[PBEsol on HSE06 geometries] baddeleyite (ZrO₂), chlorine at the oxygen position, charge 0, spin 1/2, on the O site with 3 Zr at a mean 2.09 Å, about C1 symmetry, nucleus: O with 4 Zr at 2.10 to 2.30 Å, 2.1 Å from the atom with the most spin: isotropic ¹⁷O hyperfine coupling a = 2.28 MHz, axial ¹⁷O hyperfine coupling b (A∥ = a + 2b) = -5.77 MHz, quadrupole coupling eQVzz/h of ¹⁷O = -0.36 MHz, net spin on the atom (in its Voronoi cell) = 0.065 electrons
[r2SCAN+rVV10] pristine Co(0001) surface, etch step HBr(g) → Br (on 3 Co) + H (on 3 Co) (HBr breaking its H-Br bond), lateral cell area of 0.84 nm² (remark: not checked against measurements): reaction energy (from the separated reactants to the product) = -2.55 eV
[ωB97X-D3(BJ)] gaseous Al(NCO)⁻, doublet, anion of: (isocyanato)aluminium (remark: more diffuse functions might bind the anion more): Hirshfeld charge on the Al atom = -0.44 e, Hirshfeld charge on the isocyanato ligand = -0.56 e, Hirshfeld spin population on the Al atom = 0.89, Hirshfeld spin population on the isocyanato ligand = 0.11
[GGA-PBEsol] hydrogen-terminated silicon (100)-(2×1) with one hydrogen atom at each end of every dimer, band of the umbrella of CH3 bonded to Si (3 modes per cell) at the reacting site after the step Si-H* + SiMe3Cl → Si-SiMe3* + HCl, lateral cell size 1.2 nm² (remark: not checked against measurements; the product may have lower forms; rough, from few k-points): infrared intensity (per cell, summed over both in-plane directions) = 64 km/mol
[r2SCAN+rVV10] perovskite SrTiO₃ with 1 Mg_Ti and 2 Ta_Ti substitutions in 4 formula units, lowest-energy configuration found, relaxed to zero stress, space group P-1 (remark: not checked against measurements; its symmetry isn't settled): share of O in the valence band edge = 0.97, share of Ti in the conduction band edge = 0.66, share of Ta in the conduction band edge = 0.29
[transition-state theory on optB88-vdW//r2SCAN+rVV10] bare Cu(111), reaction Ru(EtCp)2 → C14H17Ru* + H* (by C-H scission; Ru(EtCp)2 = bis(ethylcyclopentadienyl)ruthenium) at a full inhibitor layer of aniline (bound by aniline → C6H6N* + ½ H2; 5.4 per nm²), less one molecule per cell,, 1.48 nm² cell, gas at 10 Pa (remark: not checked against measurements; assumes that the H is carried off; with estimated vibrations): log10 of the net rate per site in s⁻¹, ignoring competing reactions (150 °C) = -18.1, log10 of the net rate per site in s⁻¹, ignoring competing reactions (250 °C) = -14.8, log10 of the net rate per site in s⁻¹, ignoring competing reactions (350 °C) = -12.4
[r2SCAN+rVV10//rev-vdW-DF2] CH₃C(CH₂)N on Si-terminated hexagonal MoSi₂(10-11) (remark: the same calculation in rev-vdW-DF2 missed its lab check): formation energy (against CH4(g), NH3(g) and H2(g)) = 2.40 eV
[HSE06] orthorhombic Si₂ON₂ (Cmc2₁), boron interstitial (remark: a lower state may be missing; this method missed its lab check): highest stable charge = 3 e
[r²SCAN] amorphous Ga2O3, O atom (bonded to 3 Ga; 3.30 Å from the defect) at an O vacancy (charge +2; the missing O was bonded to 3 Ga; nearest metals Ga at 2.2 Å, Ga at 2.3 Å, Ga at 2.7 Å, Ga at 3.3 Å and Ga at 3.8 Å) (remark: such values missed their lab check; a learned potential made the glass): quadrupole coupling C_Q of ¹⁷O = 5.58 MHz, field-gradient asymmetry η = 0.35
[r2SCAN+rVV10 on rescaled rev-vdW-DF2 geometries] outward H diffusion at Ir(111), θ_H = 15.5 nm⁻² (9 atoms/cell), least-bound atom, IS: lowest minimum at depth 2.15–4.3 Å, FS: lowest subsurface minimum at depth ≤ 2.15 Å, rest of the adlayer still adsorbed (remark: not checked against measurements): overall barrier (without zero-point energy) = 0.27 eV
[r2SCAN+rVV10] bare W(110), reaction Hf(NMe2)4 → Hf(NMe2)3* + NMe2* (Hf(NMe2)4 = tetrakis(dimethylamido)hafnium) at a full inhibitor layer of butyl(dimethylamino)dimethylsilane (bound by SiMe2(nBu)(NMe2) → SiC8H20N* + ½ H2; 2.0 per nm²), 1.48 nm² cell (remark: not checked against measurements): transition-state energy (relative to the separated reactants) = 1.61 eV, activation barrier (from the adsorbed state) = 2.52 eV, shift of the transition-state energy by the inhibitor (inhibited less uninhibited surface, each at its best site) = 5.19 eV
[optB86b-vdW on r2SCAN geometries] cubic Ta (Im-3m), Mnᵢ migration (remark: the same calculation in r2SCAN missed its lab check; a lower path may be missing): energy of the highest saddle above the substitutional guest = 3.20 eV
[RPBE on r2SCAN geometries] pristine Pt(111), one impact of a neutral 6.8 eV Xe atom, θi = 45° from the normal, impact parameters b1 = 1.40 Å and b2 = 1.12 Å (both top-layer Pt), Ts = 0 K, at F_max on the projectile (remark: not checked against measurements; one trajectory, not a mean): potential energy (relative to the slab at rest and the projectile far away) = 3.59 eV
[HISS] V_O with 2 N substituting for 2 adjacent O, near the amorphous HfO₂/amorphous In₂O₃ interface, a-In₂O₃ side of interface 1, d = 1.3 Å (remark: one site in one model; a metastable level in HSE06; the glass itself may hold the carrier; the same calculation in HSE06 missed its lab check): transition level above valence band of amorphous In2O3 (+1/0) = 2.40 eV
[scalar-relativistic ωB97M-V] single gas-phase pair of neutral Kr and Zr atoms, lowest state identified, atoms colliding head-on, vs. initial relative kinetic energy (remark: not checked against measurements): distance of closest approach (at 1 eV) = 2.420 Å, distance of closest approach (at 3 eV) = 2.126 Å, distance of closest approach (at 10 eV) = 1.804 Å, distance of closest approach (at 30 eV) = 1.500 Å, distance of closest approach (at 100 eV) = 1.178 Å, distance of closest approach (at 300 eV) = 0.895 Å
[r2SCAN+rVV10] one Ti atom on free-standing pristine monolayer 1H-MoS2, at 6% biaxial tension, where it lands: Bader charge of Ti = 1.34 e, shortest Ti-S distance = 2.42 Å, shortest Ti-Mo distance = 2.90 Å
[HSE06-D3(BJ)//r2SCAN+rVV10] fluorinated α-Al₂O₃(0001) with 10.2 F/nm², reaction Al(PMe3)2* + 3 F* → Al vacancy + AlF3(PMe3)2(g) at a top Al atom (originally bonded to 3 F and 3 O), with surface reconstruction, 1.37 nm² surface cell (remark: not checked against measurements; a state may be metastable; the starting site has a lower form; the surface has many rebuilt forms, and lower ones may exist): desorption energy of the etch product = 4.76 eV
[PBE0-D3(BJ)//ωB97X-D3(BJ)] gaseous In(NHMe)3, name: tris(methylamido)indium (remark: not checked against measurements): vertical ionization energy = 7.64 eV, adiabatic ionization energy = 7.37 eV, adiabatic electron affinity = 0.59 eV, anion vertical detachment energy = 1.23 eV
[HSE06-D3(BJ)//r2SCAN+rVV10] Ge(100)-2×1 with the dangling bond of every dimer atom saturated by one Br, etch step (*Ge)2GeBr2 + HBr(g) → (*Ge)GeBr3 + *GeH (HBr breaking the Ge-Ge back bond; once the site has reacted with 1 Br2), periodic slab with a lateral area of 1.28 nm² (remark: includes the strain of a crowded layer; its k-points omit Γ, so the gap may be too wide; one ligand starts as a bridge to another atom): theoretical gap of the thin slab with its surface states (before the step) = 1.41 eV, highest occupied level of the slab (before the step, relative to vacuum) = -6.20 eV, lowest unoccupied level of the slab (before the step, relative to vacuum) = -4.79 eV
[rev-vdW-DF2] CH₂CC(ads) → CH₂(ads) + C2(ads) on Mo(111): C-C distance in the transition state (breaking bond) = 1.91 Å, magnitude of the transition state's imaginary frequency (rigid slab) = 383 cm-1, net Bader charge on the adsorbate in the transition state = -2.00 e, zero-point correction to the forward barrier = -0.09 eV
[r²SCAN] low-density a-InGaZnO₄ (ρ = 5.24 g/cm³), O atom (bonded to 1 In, 1 Ga and 1 Zn at 1.81 to 2.13 Å), melt-quench model no. 2, without defects (remark: such values missed their lab check; a learned potential made the glass): quadrupole coupling C_Q of ¹⁷O = 6.07 MHz, field-gradient asymmetry η = 0.04
[rev-vdW-DF2] Si(CH3)(OH) adsorbed on Ru(0001) (remark: this method missed its lab check): formation energy (against CH4(g), SiH4(g), H2O(g) and H2(g)) = -2.28 eV
[HSE06] C (Fd-3m), Fe on C's site, net spin 1 μB at charge +1 and 0 μB at charge 0 (remark: such values missed their lab check): relaxation energy (charge +1, from the geometry of charge 0) = 0.06 eV, Huang Rhys factor (charge +1, from the geometry of charge 0) = 0.53, effective phonon energy (charge +1, along the +1/0 configuration coordinate) = 119 meV, relaxation energy (charge 0, from the geometry of charge +1) = 0.07 eV, Huang Rhys factor (charge 0, from the geometry of charge +1) = 0.54, effective phonon energy (charge 0, along the +1/0 configuration coordinate) = 123 meV
[BEEF-vdW on rev-vdW-DF2 geometries] TiO₂(101) (anatase, clean surface), ordered monolayer of the carboxylic acid C3H6O2 (R-COOH → RCOO* + H*, R = ethyl, H* on a surface anion), coverage 2.58 molecules nm⁻², 1 per surface cell (remark: this kind of calculation missed its lab check; such changes were mostly too negative): change in work function on coating (the step in the vacuum level, with no band bending) = -1.48 eV